First-principles data

| Crystal | Symmetry | System | Theory | Remark | Result | experiment |
|---|---|---|---|---|---|---|
| Pd<sub>5</sub>Y<sub>2</sub>Si<sub>2</sub> | P4/mmm | (103)-oriented surface | r²SCAN | - | specific surface energy 1.61 J/m^2 | - |
| WMgRbN<sub>3</sub> | Cmcm | - | r2SCAN+rVV10 | - | net spin moment 0.00 μB/atom | - |
| KGe2 | R-3m | - | a learned potential, on a structure that the potential relaxed and DFT didn't | - | volume of the MLFF-optimized structure without DFT optimization 32.10 A^3/atom; ΔE<sub>f</sub> with both energy and relaxation from an ML potential instead of DFT -0.028 eV atom⁻¹; ΔE<sub>MLIP</sub> vs. competing phases (MLIP-relaxed, not DFT-relaxed) 121 meV per atom | - |
| Hf<sub>3</sub>Te | P4/nmm | - | r2SCAN+rVV10 | - | D<sub>calc</sub> 11.56 g/cm³; cohesive energy per atom 6.03 eV atom⁻¹; DOS at E<sub>F</sub> 0.857 per eV per atom | - |
| BeIr<sub>4</sub>B<sub>3</sub> | I4/mcm | (100)-oriented surface | GGA-PBEsol | - | specific surface energy 1.76 J/m^2 | - |
| MoTe<sub>2</sub>O<sub>7</sub> | P2<sub>1</sub>/c | - | an optimally tuned hybrid (PBE-based, with a spin-orbit correction) | - | calculated energy difference ΔE<sub>g</sub> between the smallest direct and fundamental band gaps using the optimally tuned (OT) hybrid 0.06 eV | - |
| BaAg2GeS4 | I-42m | - | HSE | - | calculated band gap 1.70 eV | band gap 2.12 eV (tetragonal) |
| KTa4Si8N16 | P-6m2 | - | r²SCAN | - | ΔE<sub>f</sub> -1.22 eV atom⁻¹ | - |
| WCu<sub>3</sub>La<sub>4</sub>O<sub>12</sub> | P2<sub>1</sub>/c | ion: O, by: vacancy, directions: 3 | r2SCAN+U (on a learned potential's structures, which DFT didn't relax again where its forces were small, with any size correction from that potential's own relaxations) | here with no correction for the supercell's size | E<sub>m</sub> (O vacancy, 3D) 0.94 eV | - |
| Cs2SnS3 | Cmcm | - | HSE | - | calculated band gap 2.17 eV | - |
| Tl<sub>2</sub>La<sub>3</sub> | P4<sub>2</sub>/mnm | - | r²SCAN | - | ΔE<sub>f</sub> -0.44 eV atom⁻¹ | - |
| D03 Fe<sub>3</sub>Ge | - | - | r²SCAN | - | D<sub>calc</sub> 8.40 g/cm³; E<sub>hull</sub> (compound itself excluded from the hull) 65 meV per atom; cohesive energy per atom 4.48 eV atom⁻¹; DOS at E<sub>F</sub> 0.70 per eV per atom | - |
| O3-ScNaO<sub>2</sub> | - | - | r²SCAN | - | D<sub>calc</sub> 3.56 g/cm³; cohesive energy per atom 5.81 eV atom⁻¹ | - |
| Cs2Ir5O10 | C2/m | - | r²SCAN | the magnetic order is undecided | net spin moment 0.00 μB/atom | - |
| Pt<sub>3</sub>Te<sub>8</sub> | R-3 | - | RPBE | on (10−10) | C<sub>dl</sub> (RPBE) 13.6 μF/cm²; potential of zero charge (RPBE) -0.18 V | - |
| V<sub>2</sub>Si<sub>4</sub>O<sub>13</sub> | C2 | - | r2SCAN+U | - | mean atomic volume 15.6 A^3/atom | - |